Simulation summary

With RPA@r²SCAN, we obtain for WSe3O12 (C2) a mixing enthalpy with respect to P6322 SeO3 and P6322 WO3 of -20.33 meV atom⁻¹.